| Compound | Case | Functional | Remark | log10 of the forward rate coefficient in s⁻¹ at 200 °C | log10 of the forward rate coefficient in s⁻¹ at 300 °C | log10 of the forward rate coefficient in s⁻¹ at 400 °C | log10 γ (reaction probability per gas-phase collision with the surface, no blocking by the layer, 300 °C) |
|---|---|---|---|---|---|---|---|
| the reaction Si2Cl6* → 2 SiCl3* on Si-terminated tetragonal MoSi2(112) precovered with 1.8 C6H6 per nm² | 1.65 nm² cell | harmonic transition-state theory on r²SCAN+rVV10//rev-vdW-DF2 | the same calculation in rev-vdW-DF2 missed its lab check on clean surfaces' barriers; only an estimate, as no saddle converged; may be too fast, as any rise to the separated fragments isn't counted; further bonds break past the saddle | -2.3 | 0.2 | 2.0 | -10.7 |